{"compound": "SrAuScTe3", "space_group": "Cmcm, orthorhombic", "system": "197Au Mössbauer spectrum", "method": "r²SCAN+rVV10", "Au quadrupole splitting [mm/s]": 0.74, "Au-site Vzz [×10²¹ V/m²]": 6.64, "quadrupole asymmetry parameter for gold": 0.54}
{"compound": "Zr2IrSi", "space_group": "Amm2, orthorhombic", "system": "193Ir Mössbauer spectrum", "method": "r2SCAN", "Ir quadrupole splitting [mm/s]": 3.28, "Ir-site Vzz [×10²¹ V/m²]": 20.5, "quadrupole asymmetry parameter for iridium": 0.50}
{"compound": "CuAuZn3", "space_group": "P21/m", "system": "197Au Mössbauer spectrum", "method": "r2SCAN", "Au quadrupole splitting [mm/s]": 1.53, "Au-site Vzz [×10²¹ V/m²]": 13.8, "quadrupole asymmetry parameter for gold": 0.55}
{"compound": "La2Pd3AuGa4", "space_group": "P-4m2, tetragonal", "system": "197Au Mössbauer spectrum", "method": "r2SCAN", "Au quadrupole splitting [mm/s]": 0.55, "Au-site Vzz [×10²¹ V/m²]": 5.16, "quadrupole asymmetry parameter for gold": 0.00}
{"compound": "Ta4W3Ir", "space_group": "Pmmm", "system": "193Ir Mössbauer spectrum", "method": "r2SCAN", "Ir quadrupole splitting [mm/s]": 3.71, "Ir-site Vzz [×10²¹ V/m²]": 24.0, "quadrupole asymmetry parameter for iridium": 0.11}
{"compound": "BaMgIrIn2", "space_group": "P4/mmm", "system": "193Ir Mössbauer spectrum", "method": "r2SCAN", "Ir quadrupole splitting [mm/s]": 0.84, "Ir-site Vzz [×10²¹ V/m²]": 5.43, "quadrupole asymmetry parameter for iridium": 0.00}
{"compound": "Hf2AuZn2", "space_group": "P4/mbm", "system": "197Au Mössbauer spectrum", "method": "r2SCAN", "Au quadrupole splitting [mm/s]": 1.68, "Au-site Vzz [×10²¹ V/m²]": 15.9, "quadrupole asymmetry parameter for gold": 0.00}
{"compound": "Mg6AuZn", "space_group": "I4/mmm", "system": "197Au Mössbauer spectrum", "method": "r2SCAN", "Au quadrupole splitting [mm/s]": 0.25, "Au-site Vzz [×10²¹ V/m²]": 2.31, "quadrupole asymmetry parameter for gold": 0.00}
{"compound": "Ca3AuAl3Si2", "space_group": "P-62m, hexagonal", "system": "197Au Mössbauer spectrum", "method": "r2SCAN", "Au quadrupole splitting [mm/s]": 0.16, "Au-site Vzz [×10²¹ V/m²]": 1.49, "quadrupole asymmetry parameter for gold": 0.00}
{"compound": "Mg4Rh2AgAu", "space_group": "R-3m, rhombohedral", "system": "197Au Mössbauer spectrum", "method": "r2SCAN", "Au quadrupole splitting [mm/s]": 0.01}
{"compound": "La2RuIrIn4", "space_group": "Amm2", "system": "193Ir Mössbauer spectrum", "method": "r2SCAN", "Ir quadrupole splitting [mm/s]": 5.96, "Ir-site Vzz [×10²¹ V/m²]": 38.6, "quadrupole asymmetry parameter for iridium": 0.10}
{"compound": "Y2AuGe", "space_group": "P21/m, monoclinic", "system": "197Au Mössbauer spectrum", "method": "r2SCAN", "Au quadrupole splitting [mm/s]": -1.75, "Au-site Vzz [×10²¹ V/m²]": -14.8, "quadrupole asymmetry parameter for gold": 0.85}